Calculated properties

r2SCAN+rVV10 gives a surface Hf atom (bonded to 5 O, and to S of the adsorbate; 0.8 Å below the adsorbate-free surface's top heavy atom) beside intact adsorbed EtSH on bare monoclinic HfO2(001) (coverage 0.95 per nm²) (remark: the surface is metastable, as it has a lower form; at best metastable, as a reacted form is lower) a shortest bond length Hf-O of 1.98 Å, a longest bond length Hf-O of 2.33 Å and a bond length Hf-S (to the adsorbate) of 2.72 Å.
r2SCAN+rVV10 gives a Hf atom (in C6H20HfN3O3Sn; bonded to 2 O and 3 N) of the adsorbed product of the step Sn-O-H* + Hf(NMe2)4 → Sn-O-Hf(NMe2)3* + HNMe2 (earlier: SnCl4 binds at O-H and loses Cl as HCl, then H2O replaces the grafted group's Cl with OH, releasing HCl (three times)) on α-cristobalite SiO2(101) with 4.9 single silanols per nm² (coverage 0.61 per nm²) (remark: the product may have lower forms) a shortest bond length Hf-O of 1.95 Å, a longest bond length Hf-O of 2.29 Å, a shortest bond length Hf-N of 2.04 Å, a longest bond length Hf-N of 2.30 Å and a height above the adsorbate-free surface's top heavy atom of 2.9 Å.